[MGGAC] TiMoS2Se2 (P3m1), -1.5% uniaxial strain along [11-20]: density of states within about 0.2 eV of the Fermi level = 0.208 states/eV per atom
[r2SCAN meta-GGA] Pt2Mg4YSr (Amm2): density of states within about 0.2 eV of the Fermi level = 0.553 states/eV per atom
[r2SCAN meta-GGA] BaZrP2 (P4/nmm): density of states within about 0.2 eV of the Fermi level = 0.082 states/eV per atom
[LDA+SOC] AuFeY2 (P4/mmm), (001) biaxial strain, ε = +0.75%: density of states within about 0.2 eV of the Fermi level = 0.745 states/eV per atom, largest orbital moment on one atom, in size = 0.007 μB
[r²SCAN-L] Ga3InAs3Sb (R3m): density of states within about 0.2 eV of the Fermi level = 0.061 states/eV per atom
[DFT-LDA] VCoO4 (Cmmm), (100) biaxial strain, ε = +2%: density of states within about 0.2 eV of the Fermi level = 0.562 states/eV per atom
[GGA-PBEsol] NbW3S7Se, 2D sheet: density of states within about 0.2 eV of the Fermi level = 0.363 states/eV per atom
[DFT-LDA] Al3WTi2Sc2 (I-4m2): density of states within about 0.2 eV of the Fermi level = 0.615 states/eV per atom